First-principles data

PBE0@PBE predicts that monoclinic ordered In0.75Al0.25N (Pm) (+1.5% biaxial strain in the (100) plane) has a theoretical lowest direct bandgap of 1.951 eV.